Computed values

According to BEEF-vdW, Co-site Cu (next to 8 Co and 4 Nb) in tetragonal NiCo5NbTa [P4/mmm] (sublattice concentration 1/20) (remark: doubtful: it includes the strain energy of another functional's geometry) has a substitutional energy of 0.07 eV.

At the BEEF-vdW level, the cubic AlCuNiIr(110) surface [F-43m] (slab thickness = 6.2 Å) (remark: doubtful: it includes the strain energy of another functional's geometry) shows a surface energy per unit area of 1.91 J m-2.